- largely disordered Ca$_{3}$Ir electrode on ZrO$_{2}$, interfacial oxygen 4.5 nm⁻²: r2SCAN (remark: a learned potential made the glass) Φ$_{m}$,vac (separated metal slab) 2.896 eV